DFT results

According to transition-state theory on RPBE//r2SCAN+rVV10, the reaction O-Mn(EtCp)* + H2 → O-MnH* + EtCpH (co-reactant's ligand exchange; following O-H* + Mn(EtCp)2 → O-Mn(EtCp)* + EtCpH; the grafted Mn is bonded to one O and one OH of the surface) on alpha-cristobalite SiO2 (101) surface, single silanol coverage 4.9 /nm² (1.63 nm² surface cell) (remark: r2SCAN+rVV10 missed its lab check on barriers) has a log10 of the reaction rate per free site in s⁻¹ from the gas at 1 Torr and 100 °C of -11.4, a log10 of the reaction rate per free site in s⁻¹ from the gas at 1 Torr and 200 °C of -8.2, a log10 of the reaction rate per free site in s⁻¹ from the gas at 1 Torr and 300 °C of -6.1 and a log10 of the reaction rate per free site in s⁻¹ from the gas at 1 Torr and 400 °C of -4.6.